Simulation summary

Q: What does ωB97X-D3(BJ) give for gaseous FeI3⁻ (quintet, anion of: iron triiodide)?
A: The centre-to-ligand Fe–I distance is 2.552 Å and the I-Fe-I bond angle is 120 deg.

Q: What does ωB97X-D3(BJ) give for gaseous FeI2(CO)2⁻ (quartet, anion of: dicarbonyldiiodoiron)?
A: The centre-to-ligand Fe–I distance is 2.593 Å, the centre-to-ligand Fe–C distance is 1.932 Å, the C-Fe-C bond angle is 89 deg, the minimum bond angle θ(C–Fe–I) is 108 deg, the largest angle subtended at Fe by C and I is 109 deg and the I-Fe-I bond angle is 127 deg.